SevenNet-l3i5 (machine-learned potential) predicts that ScIn3AlN5 (No. 44) has a formation energy per atom of -0.53 eV/atom. r2SCAN-L predicts that BaCaMnO4 (No. 107) (under uniaxial strain of +1.5% in the [001] direction, other dimensions fixed) has a largest local spin magnetic moment μ_spin of 2.577 μB. HSE06 gives La2Au3Al4Ge (No. 115) (under uniaxial strain of -1% in the [100] direction) a DOS near E_F (about ±0.2 eV) of 0.306 states/eV per atom, a strain-induced change in total energy of 0.620 meV atom⁻¹ and a uniaxial stress (tension positive) of -1.067 GPa. OFR2 gives Cr5AlSi4 (No. 123) a DOS near E_F (about ±0.2 eV) of 0.665 states/eV per atom and a largest local spin magnetic moment μ_spin of 2.269 μB. PBEsol gives Mn3Pb (No. 194) (at 2 gigapascals) an elastic constant C13 of 102.9 GPa, an elastic constant C33 of 285.1 GPa, an elastic constant C44 of 62.39 GPa, a largest local spin magnetic moment μ_spin of 1.585 μB, a Voigt-Reuss-Hill Poisson ratio ν_VRH of 0.312 and a polycrystalline longitudinal sound velocity of 4.506 km s⁻¹. PET-MAD-S 1.6 (machine-learned potential) predicts that Al8Ge (No. 139) has a bulk modulus of 81 GPa. LDA gives TiMo2AlC2 (P63/mmc) a formation energy per atom of -0.55 eV/atom. PBEsol predicts that SrEu4Mg (P4/mmm) has an atomic volume of 37.5 Å3/atom. PET-MAD-S 1.6+D3(BJ) (machine-learned potential) gives Cu4Cd2Ge2SeSTe6 (Cm) (+3% biaxial strain in the (001) plane, other dimensions held) a strain-induced change in total energy of 17.57 meV atom⁻¹ and a mean in-plane normal stress in the tension-positive convention of 3.346 GPa. PBEsol+U gives K2NaUCl6 (No. 225) a magnetic moment per atom of 0.30 μ_B/atom. HSE06 gives PbZn7O8 (P3m1) (+3% biaxial strain in the (0001) plane) a calculated electronic band gap of 2.09 eV. HSE06 gives PbSnZnSe3 (I4mm) (at 4 GPa) (remark: doubtful: the average over energy may be far from the value at the Fermi level itself, and can even change the other way) a DOS near E_F (about ±0.2 eV) of 0.069 states/eV per atom. GFN1-xTB (tight binding) predicts that VPd7 (No. 139) (biaxial ε_∥ = +3%, (110) plane) has a strain-induced change in total energy of 15.89 meV atom⁻¹ and a mean in-plane normal stress in the tension-positive convention of 5.516 GPa. HSE12s predicts that LiAgAl2Sn2Se8 (No. 44) (under uniaxial strain of +1% in the [001] direction) has a calculated lowest direct band-gap energy E_dir of 0.897 eV and a median photon energy of the optical transitions of 5.353 eV. MN15-L predicts that NiAlSn (No. 107) has a DOS near E_F (about ±0.2 eV) of 0.516 states/eV per atom and an average v_F of 7.447 10⁵ m/s. r²SCAN gives TiNbCo5Pt (No. 25) a formation energy per atom of -0.20 eV/atom.